compound, space group, case, functional, remark, result
LuIrSn, P6̄2m, cell and coordinates from the r²SCAN meta-GGA, LAK, -, ballistic conductance per area (across the (0001) plane) 0.613 ×10¹⁵ S/m²; ballistic conductance per area (across the (10-10) plane) 0.324 ×10¹⁵ S/m²; ballistic conductance per area (across the (11-20) plane) 0.322 ×10¹⁵ S/m²; ballistic conductance per area (across the (10-11) plane) 0.560 ×10¹⁵ S/m²
MgO, Fm-3m, "vacancy of Mg next to interstitial H, charge -1, C4v symmetry, local vibrational mode: the highest of 2, mainly a stretch of O-H", RPBE at r2SCAN's lattice, -, harmonic wavenumber 3393 cm-1
AlN(0001) covered by 3/4 ML NH₂ + 1/4 ML NH₃ at Al atop sites, -, "band of the less bonded N-H stretch of hydrogen-bonded NH2 bonded to Al (3 modes per cell), cell covering 1.0 square nanometres", r2SCAN+rVV10, the slab has an unscreened polarization field; rough for a hydrogen-bonded group, anharmonic wavenumber (Morse estimate) 3361 cm-1
H at an interstitial site in amorphous In-Ga-Zn oxide (In:Ga:Zn = 1:1:2 at. ratio), -, "Zn–H–Zn bridge in charge state 0, bonds of 1.65 and 2.11 Å, min. H···O separation 2.37 Å", r²SCAN, a learned potential made the glass, Bader charge of H -0.18 e
tantalum heminitride, P3̄m1, "Cl randomly substituted for N, 9% of N sites, equivalent to 3.0 per 100 total lattice sites", r2SCAN on PBEsol geometries, many defects may have changed form on relaxing, rough share of the projected density of states at the Fermi level (on Ta) 95 %; rough share of the projected density of states at the Fermi level (on N) 4 %; rough share of the projected density of states at the Fermi level (on Cl) 1 %
4H-SiC, P63mc, "Mg on Si's site, 4H polytype, charge 0, spin 1, on the quasi-cubic site of Si, about Cs symmetry, nucleus: Si with 4 C at 1.85 to 1.90 Å, 3.76 Å from the atom with the most spin, mean of 2 alike", HSE, the isotropic part lacks core polarization, isotropic ²⁹Si hyperfine coupling a 13.7 MHz; axial ²⁹Si hyperfine coupling b (A∥ = a + 2b) -0.96 MHz
amorphous indium zinc oxide with an atomic In:Zn ratio of 1:5, -, "O vacancy holding two H (charge +1; as two H on metals; the missing O was bonded to 4 Zn; nearest metals Zn at 1.8 Å, Zn at 1.9 Å, Zn at 2.3 Å, Zn at 2.4 Å and Zn at 3.1 Å)", r²SCAN, not checked against measurements; a learned potential made the glass; the structure isn't a minimum in HSE06; this form is never the stable one in HSE06, "standard deviation of the whole ESR pattern from In, Ga and H hyperfine splittings 10.3 mT; standard deviation of the whole ESR pattern from In, Ga and H hyperfine splittings (without the nucleus that adds most) 6.1 mT; participation ratio of the spin (as a share of a cell of about 150 atoms) 0.085"
splitting of CHCC* into co-products CH* and C2* on the (101̄5) face of ruthenium, -, -, optB88-vdW//rev-vdW-DF2, not checked against measurements, reaction energy (each species adsorbed separately) -0.48 eV
a free-standing (110) film of 5 cation layers cut from tetragonal (P42/nmc) Hf0.5Zr0.5O2, -, "indexed on a 3.6 × 3.6 × 5.2 Å cell, Hf and Zr in alternate planes, bare", r2SCAN+rVV10, "not checked against measurements; the film left that phase as it relaxed, and what it became depends on the search", mean bond length of O bound to 2 cations (at the face with the higher vacuum level) 2.03 Å; mean Bader charge of O bound to 2 cations (at the face with the higher vacuum level) -1.27 e; mean bond length of O bound to 3 cations (at the face with the higher vacuum level) 2.06 Å; mean Bader charge of O bound to 3 cations (at the face with the higher vacuum level) -1.29 e; mean bond length of O bound to 4 cations (at the face with the higher vacuum level) 2.24 Å; mean Bader charge of O bound to 4 cations (at the face with the higher vacuum level) -1.37 e
reaction CCN* → CN* + C* on MnP-type RhSi(011), -, -, non-spin-polarized r2SCAN+rVV10//rev-vdW-DF2, the same calculation in rev-vdW-DF2 missed its lab check; these minima needn't be the lowest, forward barrier from the local minimum just before the transition state 2.011 eV; reverse barrier from the local minimum just after the transition state 0.533 eV
Sn-O bond breaking by H2O in the water-solvated Sn(OH)₃-OSn(OH)₃ cluster model of SnO₂, -, "neat H₂O, hydrolytic route, 2 added explicit H₂O", ωB97M-V/SMD//B3LYP-D4, "this method missed its lab check; the change with temperature is unreliable; rough, as its top isn't a saddle; the metal has fewer neighbors than in many solids, so may react far more easily than its film; the metal may hold too few waters; ωB97M-V's barriers on metals are below measured ones; forms with a further bridge, which can be much lower, were left out", "Gibbs energy barrier at 80 °C (largest rise from the reactants or any minimum reached first) 43.3 kJ/mol; log10 of the Eyring rate per bond in s⁻¹ (80 °C, in pure water) 6.5; Gibbs energy barrier at 160 °C (largest rise from the reactants or any minimum reached first) 44.6 kJ/mol; log10 of the Eyring rate per bond in s⁻¹ (160 °C, in pure water) 7.6"
reaction 2 Co(CO)4(g) + 1/2 Si2Cl6(g) + 3/2 H2(g) → Co2Si(s) + 8 CO(g) + 3 HCl(g), -, -, ωB97M-V with measured sublimation enthalpies and rev-vdW-DF2's formation energy of the solid, this method missed its lab check, reaction enthalpy at 298 K 0.87 eV
bare C54 TiSi₂(001) surface, -, "MoO2Cl2 adsorbed on a full inhibitor layer of ethanol (bound by EtOH → C2H5O* + H*; 5.1 per nm²), less one molecule per cell,, in-plane cell area 1.57 nm², pressure of the gas 10 Pa", transition-state theory on rev-vdW-DF2//r2SCAN+rVV10, not checked against measurements; the slab has a lower form; with estimated vibrations, "log10 of the equilibrium fractional coverage by the intact molecule, ignoring reactions (400 °C) -3.5"
α-aluminium oxide, R3̄c, "C_O, charge -2, C1 symmetry, local vibrational mode: the 2nd highest of 2", r²SCAN, "its lab check passed, but had no case like this; may lie within the host's longitudinal optical band", isotope shift of the harmonic wavenumber (¹³C in place of ¹²C at the defect's C) -22.5 cm-1
BHCl2 adsorbed on Mo(110), -, -, rev-vdW-DF2, this method missed its lab check, "adsorption energy (negative if bound) -2.41 eV; formation energy (against HCl(g), BH3(g) and H2(g)) -4.19 eV"
InGaZnO₄ in a low-density amorphous state at 5.24 g/cm³, -, "In atom (neighbours O at 2.07, 2.14, 2.16, 2.20, 2.28 and 2.60 Å; nearest metal Ga at 2.88 Å; 3.92 Å from the defect) at an O vacancy (charge +2; the missing O was bonded to 1 In, 1 Ga and 1 Zn; nearest metals Zn at 2.2 Å, Ga at 3.0 Å, Zn at 3.4 Å, In at 3.4 Å and Zn at 3.4 Å)", r²SCAN, "not checked against measurements; a learned potential made the glass; the structure isn't a minimum in HSE06; includes a lasting rearrangement of the glass; without the cell's charged background, about 0.2 eV higher per unit of positive charge; with the core hole its sign may differ", initial-state In 1s binding-energy shift (relative to its element's mean in the defect-free film) 0.43 eV; initial-state In 1s binding-energy shift (relative to the same atom without the defect) 0.67 eV
gas-phase dissociation Te(NMe2)⁺ → Te + NMe2⁺, -, -, ωB97M-V//ωB97X-D3(BJ), "not checked against measurements; spin-contaminated; a ground state's spin is unsure; the ion is taken intact, though it has a lower isomer", dissociation energy at 0 K 3.14 eV
PH₃* on Si-terminated IrSi(011) (setting with b < a < c), -, -, detailed balance with unit sticking on optB88-vdW//rev-vdW-DF2, the same calculation in rev-vdW-DF2 missed its lab check on binding energies, log10 of the desorption rate constant in s⁻¹ (200 °C) 4.9; log10 of the desorption rate constant in s⁻¹ (300 °C) 6.8; log10 of the desorption rate constant in s⁻¹ (400 °C) 8.2
W2CoB2, Immm, "(111) top surface, current along [1-10], single crystal with fully diffuse surfaces", r2SCAN + a Boltzmann size-effect model, not checked against measurements; its bulk resistivity comes from a calculation that missed its lab check, square-wire resistivity at 295 K (5 nm wide) 29.7 μΩ cm; square-wire resistivity at 295 K (10 nm wide) 22.2 μΩ cm; square-wire resistivity at 295 K (20 nm wide) 18.4 μΩ cm
gas-phase dissociation Zn(MeCp) → Zn + MeCp, -, -, B2GP-PLYP-D3(BJ)//ωB97X-D3(BJ), not checked against measurements, bond dissociation energy at 0 K 0.62 eV
otherwise hydrogen-covered silicon (110) face, -, "band of the bend of SiH bonded to three Si (4 modes per cell) at the reacting site before the step BH3(g) → BH2* + H* (at two bonded surface atoms (bare Si and bare Si)), cell covering 1.3 square nanometres", rev-vdW-DF2, not checked against measurements, "infrared intensity (per cell, field normal to the surface) 2.5 km/mol"
clean Si-Co-Si trilayer-terminated CoSi₂(111), -, "surface Si atom (bonded to 4 Co and Si, and to Ti of the adsorbate; 1.5 Å below the adsorbate-free surface's top heavy atom) beside reacted TiCl4 (split into Cl3Ti (on Co and Si) and Cl (on Co and Si)), areal coverage of 0.91 per square nanometer", r2SCAN+rVV10, other products may be lower, shortest bond length Si-Co 2.25 Å; longest bond length Si-Co 2.32 Å; bond length Si-Si 2.55 Å; bond length Si-Ti (to the adsorbate) 2.82 Å
O vacancy with added NH near the interface of amorphous Al₂O₃ on amorphous InGaZnO₄, -, "z = 5.1 Å into amorphous Al₂O₃, with z = 0 at interface 1", HISS, one site in one model; not checked against measurements, binding energy (positive if bound) relative to a free NH radical (charge 0 before and after) 7.08 eV
the reaction CH3CH2CH* → CH3CH2C* + H* on Si-terminated TiSi(210) (axes b < c < a), -, -, r2SCAN+rVV10//rev-vdW-DF2, the same calculation in rev-vdW-DF2 missed its lab check, activation barrier from the adsorbed reactant 1.00 eV
short-circuited thin-film capacitor of (001)-oriented P4mm PbZr₀.₅Ti₀.₅O₃ contacted by the NbO₂ planes of two SrNbO₃(001) electrodes, -, "17 cation planes thick, ending in PbO, ordered alloy, cubic perovskite SrNbO3 strained to fit the film, abrupt single-domain model, planes counted from the interface that the polarization points away from", r2SCAN+rVV10, not checked against measurements, out-of-plane polar cation-anion offset in cation plane 7 0.47 Å; out-of-plane polar cation-anion offset in cation plane 8 0.35 Å; out-of-plane polar cation-anion offset in cation plane 9 0.46 Å; out-of-plane polar cation-anion offset in cation plane 10 0.34 Å; out-of-plane polar cation-anion offset in cation plane 11 0.45 Å; out-of-plane polar cation-anion offset in cation plane 12 0.32 Å
amorphous indium zinc oxide with an atomic In:Zn ratio of 1:1, -, "O atom (bonded to 2 In and 2 Zn; 3.29 Å from the defect) at interstitial H (charge +1; as a hydroxyl; nearest metals Zn at 2.3 Å, Zn at 2.5 Å, In at 2.6 Å, Zn at 2.9 Å and In at 2.9 Å)", HSE06 on r2SCAN geometries, such values missed their lab check; a learned potential made the glass, quadrupole coupling C_Q of ¹⁷O 3.62 MHz
"a-SiN:H ([H] = 20 at.%, cell composition Si₄₄N₆₂H₂₆)", -, "reaction Si-H + H2S → Si-SH + H2 of one molecule with one Si-H bond, one 1.48 Å bond chosen for a low-energy saddle point, first coordination shell 1 H + 3 N around the attacked Si and 1 Si around the leaving H", rev-vdW-DF2 on r2SCAN+rVV10 geometries, not checked against measurements; the glass is a bond-switching model, energy of the molecule beside the bond before it reacts (relative to the free gas and the empty glass) -0.80 eV
gas-phase dissociation Ta(NtBu)(NH2)⁻ → Ta(NH2)⁻ + NtBu, -, -, ωB97M-V//ωB97X-D3(BJ), not checked against measurements, dissociation energy at 0 K 6.38 eV
Mg-substituted wurtzite ZnO (25% of all cation sites) with substitution limited to every second c-plane cation layer, -, "no external stress, supercell composition Zn₃₆Mg₁₂O₄₈", r²SCAN, not checked against measurements, longitudinal sound speed along c at open circuit 6.74 km/s
the aqueous cleavage of the Ti-N bond of Ti(OH)3-NHTi(OH)3 (a cluster model of the oxidised surface of a nitride of Ti) by F⁻, -, "3 further explicit waters, etchant at 1 mol/L, a path on which the metal first binds the new group", r2SCAN-D4/SMD//B3LYP-D4, "this method missed its lab check; the change with temperature is unreliable; the metal has fewer neighbors than in many solids, so may react far more easily than its film; the metal may hold too few waters; ωB97M-V's barriers on metals are below measured ones; forms with a further bridge, which can be much lower, were left out", "log10 of the Eyring rate per bond in s⁻¹ (80 °C, 1 mol/L of etchant) 10.4"
gas-phase dissociative ionization e⁻ + B(SiMe3)Cl2 → BCl2 + SiMe3⁺ + 2 e⁻, -, -, B2GP-PLYP-D3(BJ)//ωB97X-D3(BJ), not checked against measurements, thermochemical threshold energy at 0 K 9.96 eV
distorted cubic TaN(100) without adsorbates, -, "C atom (in C5H7O; bonded to 3 H and C; one of 2 alike) of reacted acetylacetone (enol) (split into C5H7O (on Ta) and OH (on Ta)), areal coverage of 0.65 per square nanometer", PBEsol ΔSCF on r2SCAN+rVV10 geometries, "not checked against measurements; the thin slab distorts; the surface is metastable, as it has a lower form; the slab is probably too thin, so it may be 0.4 eV off; other products may be lower", "core-level C 1s binding-energy shift (relative to C bonded to 3 H and C in gaseous Hacac, 1.49 Å from its heavy neighbour, after adding the adsorbate-free surface's work function) -2.99 eV"